DFT results

Compound & Symmetry & Functional & net magnetic moment μ [μ_B/atom] \\
\hline
CrIr2O12V3 & #65 & r2SCAN+U & 0.0 \\